Calculated properties

Task: estimate the GW (G0W0 from PBE) result for CaF2 (Fm-3m) (at 16 GPa).
Answer: calculated band gap 11.4 eV
Experimentally, CaF2 (Fm-3m) at ambient pressure has a band gap of 12.0 eV (approximate value).

Task: estimate the PBE0 result for tetragonal BiCaNSr<sub>2</sub> (P4/mmm).
Answer: calculated band gap 1.2 eV

Task: estimate the LAK result for zincblende BeTe (+1.6% biaxial strain in the (001) plane).
Answer: calculated band gap 2.4 eV
As measured, unstrained BeTe (zinc blende, F-43m) has a band gap of 2.8 eV (300 K, indirect, optical reflection).

Task: estimate the HSE06@PBE result for antifluorite Na2S (Fm-3m) (+1% biaxial strain in the (001) plane).
Answer: calculated band gap 3.4 eV

Q: What does r2SCAN+SOC give for C15 Laves phase BaRh<sub>2</sub>?
A: The calculated band gap is 0.0 eV.
Experimentally, it has a band gap of 0 eV (C15, a metal, no gap).

Q: What does DFT-PBE give for tetragonal GeLi<sub>2</sub>N<sub>2</sub> (I4/mmm)?
A: The calculated band gap is 1.4 eV.

Task: estimate the DFT-PBEsol result for trigonal C<sub>2</sub>NTaZr<sub>2</sub> (P3m1).
Answer: calculated band gap 0.0 eV

Task: estimate the PBE0 result for cubic Na<sub>3</sub>Se<sub>4</sub>V (I-43m).
Answer: calculated band gap 2.2 eV

Q: What does BLYP give for MgO<sub>3</sub>Si ilmenite (at 9 GPa)?
A: The calculated band gap is 6.8 eV.
In experiments on MgO3Si (enstatite, Pbca) at ambient pressure, the band gap is 8.8 eV (300 K, normal-incidence specular reflectance).

Q: What does DFT-PBEsol give for cubic V<sub>2</sub>W (Fd-3m)?
A: The calculated band gap is 0.0 eV.

Task: estimate the PBE0 result for trigonal Ge<sub>5</sub>Si (P3m1) (+1.5% biaxial strain in the (11-20) plane).
Answer: calculated band gap 1.4 eV

Task: estimate the DFT-PBEsol result for rhombohedral AlBP<sub>2</sub> (R3m).
Answer: calculated band gap 0.3 eV